DFT results

formula	space group	case	theory	nearest-neighbor distance averaged over all atoms [Å]	vertical distance between the film's topmost and bottommost nuclei [Å]	minimum atomic pair distance r$_{min}$ [Å]
rhombohedral ZrVC$_{2}$	R$\bar{3}$m	(10$\bar{1}$0) surface, film 4.5 angstroms in thickness	DFT (PBEsol)	2.014	3.860	1.873
monoclinic Ti$_{2}$CoCu	P2$_{1}$/m	(010) surface, film 6.0 angstroms in thickness	DFT-LDA	2.282	5.219	2.223
L21 MnNi$_{2}$Al	-	(110) surface, film 6.1 angstroms in thickness	DFT (PBEsol)	2.427	4.140	2.370
Ni2GeSi	Pmn21	(100) surface, 6.8 Å film	DFT (PBE)	2.295	5.183	2.246